Task: estimate the r²SCAN result for the Σ3 (112)[1-10] symmetric tilt CSL boundary in CsCl-type RhAl with Al substituted by Cl (A = 0.87 nm² per solute) (remark: not checked against measurements).
Answer: segregation energy from a substitutional site in bulk RhAl (negative if bound) (most stable site) -1.05 eV

Task: estimate the r²SCAN result for the S_Al substitutional defect at the coincidence interface between RhAl(110) and O-terminated SiO$_2$(0001) (α-quartz) (one impurity atom per 1.25 nm², near-coincidence match of 10:6 surface cells, in-plane rotation 0°, misfit accommodated by straining SiO$_2$ 0.9% and -1.1%) (remark: not checked against measurements; an idealized interface, with no sites tried inside the SiO2; the partner has distorted; a lower structure may exist; the solute relaxes over 1 Å off that site).
Answer: segregation energy from a substitutional site in bulk RhAl (negative if bound) (most stable site) -2.30 eV